Calculated properties

Calculations on Al_Si in WSiC2 (space group #160) (1 out of 7) with DFT-PBEsol yield an energy of substitution of 0.15 eV.

With DFT-PBEsol, we obtain for a (11-20)-oriented surface of In2AsSb (space group #156) (film 8.9 angstroms in thickness) an electron affinity of 3.95 eV.

With DFT (r2SCAN), we obtain for Pt_Pd in NiPdSi (space group #189) (16.7% Pt doping) a density of states within about 0.4 eV of the Fermi energy of 0.229 states/eV per atom.

Calculations on a two-dimensional crystal of tungsten ditelluride (WTe2) (space group #31) (2 ML) with r2SCAN+D3(BJ) yield an energy of cleavage of 0.43 J m-2.

Calculations on B2 MnNi with DFT-PBEsol yield a density of states within about 0.2 eV of the Fermi energy of 0.763 states/eV per atom, a spin polarisation of the electronic states near the Fermi level of -66.15 % and a largest atomic spin magnetic moment of 3.340 Bohr magnetons.

With PET-OMat-S (machine-learned potential), we obtain for Zr2SnPtS8 (space group C2/m) (remark: doubtful: it includes the strain energy of another functional's geometry) a ΔEf of -0.87 eV per atom.

With PBE+D3(BJ), we obtain for TaLuS2Se2 (space group #6) a density of states within about 0.2 eV of the Fermi energy of 0.135 states/eV per atom.

With PBE+D3, we obtain for a (0001)-oriented surface of beta-germanium nitride (space group #176) (film 4.7 angstroms in thickness) (remark: doubtful: it includes the strain energy of another functional's geometry) an E_surf of 2.20 J m-2.

Calculations on a (111)-oriented surface of L12 AlZr3 (film 7.6 angstroms in thickness) with DFT-PBE yield a mean distance to the closest neighbouring atom of 3.021 Å, an extent of the slab's atomic coordinates along the surface normal of 5.015 Å and a minimum interatomic distance of 2.994 Å.

Calculations on a (101)-oriented surface of Co2SrAs2 (space group #139) (film 7.4 angstroms in thickness) with optB88-vdW yield a WF of 3.80 eV.

Calculations on a (010)-oriented surface of SnGe2STe2 (space group #8) (film 8.4 angstroms in thickness) with WC (remark: doubtful: it includes the strain energy of another functional's geometry) yield an E_surf of 0.40 J m-2.

With PBE+D3(BJ), we obtain for a two-dimensional crystal of ZnMgCl4 (space group #12) (2 ML) an IP of 7.87 eV.

With DFT-PBE, we obtain for Ge substituting for In (site 2 of 4) in ScIn4GaN6 (space group P3m1) (1 in 12) a calculated maximum bandgap in the neighbourhood of the Fermi energy of 0.322 eV and a calculated E_gap (HOMO-LUMO) of 0.000 eV.

With DFT (r2SCAN), we obtain for neutral Ga_i in Al3GaAs4 (space group #38) (supercell of 64 atoms) a largest atomic shift in the host crystal of 0.158 Å.

In the lab, MgO (Fm-3m) shows an ionisation energy of 9.1 eV (UPS). With MS2, we obtain for a (110)-oriented surface of B1 magnesium oxide (film 12.0 angstroms in thickness) an IP of 4.76 eV.

Calculations on MoWS2Te2 (space group #8) with HSE06@PBE yield a calculated electronic band gap of 1.31 eV.

With DFT-PBEsol, we obtain for neutral V_Na in NbTaLiNaO6 (space group #146) (supercell of 40 atoms) a net spin magnetic moment per cell of 0.985 Bohr magnetons and a largest atomic spin magnetic moment of 0.069 Bohr magnetons.

Calculations on Cl_Se in In2SeS2 (space group #9) (12.5% Cl doping) with DFT-PBEsol yield an a-axis length of 12.20 Å, a unit-cell edge length b of 7.033 Å, a c-axis lattice parameter of 7.386 Å, an avg. dopant–NN distance (3 neighbors) of 2.852 Å and a volume change per atom of -0.337 %.

With optB88-vdW, we obtain for niobium phosphide (NbP) (space group #109) a calculated E_gap (HOMO-LUMO) of 0.059 eV.

Experiment gives PtSi (Pnma) a work function of 5.4 eV (approximate mid-value of reported values). Calculations on a (010)-oriented surface of orthorhombic platinum silicide (film 3.6 angstroms in thickness) with DFT (LDA) yield a WF of 5.13 eV.

With DFT-PBE, we obtain for Ga2Al3YN6 (space group #25) an electron band mass of 0.39 m_e.

Calculations on the (001) surface of Th2CeO6 (space group Immm) (11.7 Å film) with DFT-PBEsol yield an electron affinity of 2.75 eV.

Calculations on C substituting for N (next to 4 Al) in InGa3Al2N6 (space group P3m1) (1 in 18) with DFT-PBE yield an a-axis length of 3.261 Å, a c-axis lattice parameter of 15.86 Å, an avg. dopant–NN distance (4 neighbors) of 2.001 Å and a volume change per atom of 0.951 %.

Calculations on a (110)-oriented surface of SnPbAg (space group #69) (film 9.9 angstroms in thickness) with DFT (LDA) (remark: doubtful) yield a density of states within about 0.2 eV of the Fermi energy of 0.452 states/eV per atom.